DFT results

crystal	symmetry	case	method	remark	result	measured
Au	Im-3m	(111) surface, 3.7 Å film	DFT-PBEsol	-	work function 5.21 eV	Au (Fm-3m): work function 5.3 eV (single crystal, (111) face)
In2GaAl2As5	R3m	-	AM05	-	theoretical band gap 0.31 eV	-
RhCo	P-6m2	-	vdW-DF-cx	-	magnetic moment 1.08 μB per atom	-
Au5Sn	R32	Sb(Sn) center, substitution level 1/4	TPSS	doubtful	density of states within about 0.4 eV of the Fermi level 0.260 states/eV per atom	-